DFT results

cadmium mercury sulfide (Cd3HgS4) in No. 38, +1.5% biaxial strain in the (010) plane, other dimensions held / DD-PBE0 / lowest photon energy hν with α ≥ 10 μm⁻¹ 2.802 eV / reflectance R at λ = 589 nm 18.65 % / optical constant n at 589 nm 2.457 / k (589 nm) 0.361 / optical constant n at 193 nm 2.003 / k (193 nm) 1.265
Al4 B1 Ga1 P6 in No. 8, +1% uniaxial strain along [010] / GGA-PBEsol / theoretical bandgap energy 0.94 eV